crystal, system, theory, remark, result
InGaZnO₄ glass, "reaction In-O + H2 → In-H + H-O of one molecule with one In-O bond, at one 2.09 Å bond picked for a low transition state, with the attacked In bonded to 5 O, and the leaving O to 1 Zn and 2 In at angles of 93° and 132° to the bond, at the transition state", r2SCAN+rVV10, a learned potential made the glass; other bonds change too; reducing the cations instead may be far more favourable, imaginary frequency ν‡ with the rest of the glass network frozen 416 cm⁻¹; interatomic distance from the attacked In center to the leaving-group O 3.50 Å; distance between the attacked In and the attacking H of the molecule 2.06 Å; H–H separation between the attacking and transferring atoms of the molecule 0.86 Å; leaving O–transferred H separation 1.45 Å
a-C:H network whose H atomic fraction is 36% (represented by C₉₆H₅₄), "reaction C=C + HCl → C(Cl)-CH of one molecule with one C=C bond, at one 1.37 Å bond picked for a low product, with the attacked C bonded to 1 H and 2 C, and the double bond's other C to 3 C at angles of 108° and 127° to the bond, at the transition state", r2SCAN+rVV10, the glass is a bond-switching model; the highest of 2 saddles, imaginary frequency ν‡ with the rest of the glass network frozen 281 cm⁻¹; distance from the attacked C to the double bond's other C 1.50 Å; distance between the attacked C and the Cl of the molecule 2.39 Å; separation between the incoming molecule's Cl and the transferred H 2.47 Å; distance from the double bond's other C to the transferred H 1.15 Å
Si₂₈B₆P₄O₇₅ model of BPSG with three B and two P for every 14 Si, "reaction B-O + CH3OH → B-OCH3 + H-O of one molecule with one B-O bond, at one 1.35 Å bond picked for a low product, with the attacked B bonded to 3 O, and the leaving O to 1 B and 1 Si at an angle of 155° to the bond, at the transition state", r2SCAN+rVV10, the glass is a bond-switching model; a higher saddle may lie on the way, imaginary frequency ν‡ with the rest of the glass network frozen 1359 cm⁻¹; interatomic distance from the attacked B center to the leaving-group O 1.59 Å; distance between the attacked B and the O of the molecule 1.49 Å; separation between the incoming molecule's O and the transferred H 1.35 Å; leaving O–transferred H separation 1.22 Å
amorphous SnO2, "reaction Sn-O + CH3OH → Sn-OCH3 + H-O of one molecule with one Sn-O bond, at one 2.09 Å bond picked for a low product, with the attacked Sn bonded to 6 O, and the leaving O to 3 Sn at angles of 106° and 124° to the bond, at the transition state", r2SCAN+rVV10, a learned potential made the glass; a higher saddle may lie on the way, imaginary frequency ν‡ with the rest of the glass network frozen 606 cm⁻¹; interatomic distance from the attacked Sn center to the leaving-group O 2.86 Å; distance between the attacked Sn and the O of the molecule 2.18 Å; separation between the incoming molecule's O and the transferred H 0.98 Å; leaving O–transferred H separation 1.75 Å